## YbCd (Pm-3m, no. 221)
DFT (r2SCAN) results
interband ε_2 at 0.5 eV: 90
interband ε_2 at 0.75 eV: 54
interband ε_2 at 1 eV: 36
interband ε_2 at 1.25 eV: 16
interband ε_2 at 1.5 eV: 8.6
interband ε_2 at 2 eV: 8.8